{"formula": "2×1-reconstructed Si0.5Ge0.5(100) surface, one F per dimer atom", "case": "etch step (*Ge)GeF3 → *GeF + GeF2(g) (GeF2 leaving; once the site has reacted with 2 F2), simulation cell with a 1.22 nm² cross-section parallel to the surface", "xc": "rev-vdW-DF2//r2SCAN+rVV10", "remark": "r2SCAN+rVV10 missed its lab check on desorption; one random arrangement of the alloy; other bonds change too", "reaction energy (to the separated products) [eV]": 0.99, "desorption energy of the gaseous product [eV]": 0.58}
{"formula": "amorphous Al2O3 on bixbyite In2O3(001)", "case": "O atom (bonded to 2 Al at 1.84 to 1.96 Å and 1 In at 2.21 Å; 2.0 Å from the defect's centre; 0.5 Å into the amorphous Al2O3 from the interface) at an O vacancy (charge 0; 0.1 Å into the amorphous Al2O3 from the interface) in a stack", "xc": "hybrid DFT (HSE06)", "remark": "one small model of the interface; includes a wider rearrangement of the stack", "intrinsic-atomic-orbital (IAO) charge of O (ground state) [e]": -0.83}
{"formula": "phosphorus-doped oxide (PSG) with 1 P per 8 Si (Si32P4O74 cell)", "case": "reaction P=O + HCl → P(Cl)-OH of one molecule with one P=O bond, at one 1.45 Å bond picked as typical, with the attacked P bonded to O at 1.45, O at 1.57, O at 1.58 and O at 1.58 Å, and the double bond's O to 1 P, with the molecule beside it, before it reacts", "xc": "r2SCAN+rVV10", "remark": "the glass is a bond-switching model", "Bader charge of the attacked P [e]": 3.75, "Bader charge of the double bond's O [e]": -1.46, "Bader charge of the molecule's Cl [e]": -0.32, "Bader charge of the transferred H [e]": 0.34}
{"formula": "amorphous indium gallium zinc oxide with an atomic ratio of In:Ga:Zn = 2:1:2", "case": "In atom (bonded to 5 O; 3.68 Å from the defect) at an O vacancy holding one H (charge -1; as H on metal; the missing O was bonded to 2 In and 1 Ga; nearest metals Ga at 1.6 Å, In at 1.6 Å, In at 2.8 Å, Ga at 3.2 Å and Zn at 3.5 Å)", "xc": "DFT (r2SCAN)", "remark": "not checked against measurements; a learned potential made the glass; it may ionize in a larger cell; metals trap two of the electrons, and in HSE06 such forms are almost never as stable as charge +1; without the cell's charged background, about 0.2 eV higher per unit of positive charge; with the core hole its sign may differ", "initial-state In 1s binding-energy shift (relative to its element's mean in the defect-free film) [eV]": 0.03, "initial-state In 1s binding-energy shift (relative to the same atom without the defect) [eV]": -0.13}
{"formula": "orthorhombic Hf1 Si2", "sg": "Cmcm", "case": "free-standing 0.73 nm thick (001) film, 4-atomic-layer film with current flowing along [100] at 300 K", "xc": "PBEsol on rescaled r2SCAN geometries", "remark": "not checked against measurements", "ballistic conductance per width [G₀/nm]": 4.07, "ballistic conductance per cross-sectional area [×10¹⁵ S/m²]": 0.436, "ratio to the bulk's ballistic conductance per area": 1.16, "ratio to the bulk's conductivity (at the same constant relaxation time)": 0.869}
{"formula": "ligand redistribution WH2(O)F2(g) + AlH3(g) → WH3(O)F(g) + AlH2F(g)", "xc": "ωB97M-V//ωB97X-D3(BJ)", "remark": "not checked against measurements", "reaction enthalpy at 298 K [kJ/mol]": -97.4, "Gibbs energy of reaction at 100 °C and 1 bar [kJ/mol]": -102.3, "Gibbs energy of reaction at 200 °C and 1 bar [kJ/mol]": -103.5, "Gibbs energy of reaction at 300 °C and 1 bar [kJ/mol]": -104.6, "Gibbs energy of reaction at 400 °C and 1 bar [kJ/mol]": -105.7}
{"formula": "hafnon (HfSiO4)", "case": "complex formed by a H interstitial defect and substitutional F on the O site, charge +1, spin 1/2, about C1 symmetry, nucleus: O with 1 Si at 1.64 Å, 1 H at 1.82 Å and 2 Hf at 2.14 to 2.29 Å, 1.82 Å from the atom with the most spin", "xc": "DD-PBE0 on HSE06 geometries", "remark": "this charge is never the stable one", "isotropic ¹⁷O hyperfine coupling a [MHz]": -58.7, "axial ¹⁷O hyperfine coupling b (A∥ = a + 2b) [MHz]": -20.7, "quadrupole coupling eQVzz/h of ¹⁷O [MHz]": -2.46, "net spin on the atom (in its Voronoi cell) [electrons]": 0.117}
{"formula": "reaction Ti(CH3CH(CH3)O)4* → Ti(CH3CH(CH3)O)3(CH3C(CH3)O)* + H* on Si-terminated C54-TiSi2(111) precovered with 7.7 CH3 per nm²", "case": "1.82 nm² of surface per periodic cell", "xc": "r2SCAN+rVV10//rev-vdW-DF2", "remark": "the same calculation in rev-vdW-DF2 missed its lab check on clean surfaces' barriers; the surface itself rearranges; a lower path may have been missed", "energy of the transition state relative to the gas-phase reactant [eV]": 1.29}
{"formula": "clean TiN(100) after replacing N with 3 F at 5.6 nm⁻²", "case": "recoil ejection of F from the surface, momentum imparted along the outward normal to F lying 2.81 Å below the uppermost atom and held to the surface by 3 F-Ti bonds, 0.71 nm² surface cell at 0 K", "xc": "DFT (r2SCAN)", "mean length of its F-Ti bonds to the surface (before the kick) [Å]": 2.18, "Bader charge of the kicked F (before the kick) [e]": -0.79, "mean Bader charge of the Ti bonded to it (before the kick) [e]": 1.84}
{"formula": "Al1 N1", "case": "complex formed by substitutional O on the N site and substitutional Ga on the Al site, charge 0, spin 1/2, about Cs symmetry, nucleus: Al with 4 N at 1.89 to 1.90 Å, 5.34 Å from the atom with the most spin, mean of 2 alike", "xc": "PBEsol on HSE06 geometries", "remark": "this charge is never the stable one", "quadrupole coupling eQVzz/h of ²⁷Al [MHz]": 1.41, "net spin on the atom (in its Voronoi cell) [electrons]": 0.004}
{"formula": "amorphous In-Zn-O with In:Zn = 5:1", "case": "O atom (bonded to 3 In and 1 Zn; 3.12 Å from the defect) at an O vacancy (charge 0; the missing O was bonded to 4 In; nearest metals In at 1.9 Å, In at 2.3 Å, In at 2.5 Å, In at 2.7 Å and Zn at 3.1 Å)", "xc": "HSE06 on r2SCAN geometries", "remark": "such values missed their lab check; a learned potential made the glass; it may ionize in a larger cell", "quadrupole coupling C_Q of ¹⁷O [MHz]": 3.88}
{"formula": "substitutional Sc on one Al site 4.0 Å below the Al-terminated Al3Ti(110) surface", "xc": "r2SCAN+rVV10 on rescaled rev-vdW-DF2 geometries", "remark": "the same calculation in rev-vdW-DF2 missed its lab check on pure metals", "substitution energy (Sc taken from solid Sc, Al returned to solid Al) [eV]": 0.66}